DFT results

Q: What does r2SCAN give for intermetallic V5MoAl2 (P-4m2)?
A: The width of the hyperbolic region is 0.00 eV and the average interband contribution to Im(ε) in the 800–2500 nm range is 51.

Q: What does HSE06 give for RbKSiS3 (C2/m)?
A: The calculated E_gap is 3.84 eV.

Q: What does r2SCAN shifted to the HSE06 gap give for ZnGe(PO4)2 (C2/m)?
A: The index of refraction for b-polarized light (589 nm) is 1.70, the n (λ = 589 nm, E at 32° to a) is 1.72 and the refractive index n for 589 nm light polarised at 35° to the c axis is 1.74.

Task: estimate the r2SCAN+rVV10 result for Ta2PtS6 (tantalum platinum sulfide) (C2/m).
Answer: shear modulus 28.6 GPa, Young's modulus E 71.9 GPa, Poisson's ratio 0.26, calculated density 7.10 g/cm³, bulk modulus under hydrostatic loading 35.2 GPa and elastic anisotropy (universal index) 4.7

Q: What does r2SCAN give for intermetallic Hf2Ni9Cu (P4/mmm)?
A: The net μ_spin (SOC) is 1.95 μB per formula unit.

Task: estimate the r2SCAN result for In2Ga2Al (P4/mbm).
Answer: real permittivity ε′ at 633 nm -43 and ε″(633 nm) 23

Q: What does r2SCAN+rVV10 give for SrPuO2(TeO3)2 (C2/m)?
A: The V_zz(Sr) is 10.4 ×10²¹ V/m², the electric field gradient asymmetry η at the strontium nucleus is 0.77, the magnitude of C_Q(Sr) is 76.7 MHz, the highest nuclear quadrupole resonance frequency of strontium is 12.1 MHz, the V_zz(Te) is -48.7 ×10²¹ V/m² and the electric field gradient asymmetry η at the tellurium nucleus is 0.28.

Task: estimate the r2SCAN result for La3ScMg2 (Cmmm).
Answer: density of states at the Fermi level 1.24 per eV per atom

Q: What does r2SCAN+U give for FeCr(PO4)2 (P21/m)?
A: The C46 is 7.5 GPa.

Task: estimate the r2SCAN+rVV10 result for Cs2(HTe)(SeH) (Pm).
Answer: nearest-neighbour H–Se distance 1.47 angstrom, nearest-neighbour H–Te distance 1.67 angstrom and nearest-neighbour Cs–H distance 3.38 angstrom

Q: What does r2SCAN give for CaSe2O6 (P21/c)?
A: The V_zz(Ca) is 2.64 ×10²¹ V/m², the electric field gradient asymmetry η at the calcium nucleus is 0.48, the magnitude of C_Q(Ca) is 2.61 MHz and the highest nuclear quadrupole resonance frequency of calcium is 0.545 MHz.

Task: estimate the r2SCAN result for ordered LaMg0.5Zn0.5 (P4/mmm).
Answer: nearest-neighbour La–Mg distance 3.34 angstrom and nearest-neighbour La–Zn distance 3.34 angstrom